Formula, Space group, Case, Theory, Remark, Result
(001) RbZr2OTe2 surface, "P4/mmm, tetragonal", -, "BEEF-vdW, on RPBE's structures", relaxed again to a volume 9% larger than its try's, adsorption energy of H2O by BEEF-vdW -0.49 eV
anatase (TiO2), -, "(101)-oriented surface, slab: large", "BEEF-vdW, on RPBE's structures", -, adsorption energy of H2O by BEEF-vdW -0.60 eV; adsorption energy of NH3 by BEEF-vdW -0.87 eV; adsorption energy of H2O less that of NH3 by BEEF-vdW 0.27 eV